Computed values

compound, symmetry, system, theory, calculated E_gap [eV]
S3Se2Zn5, "C2, #5", "(100) facet, thickness t = 4.3 Å", PBEsol, 2.10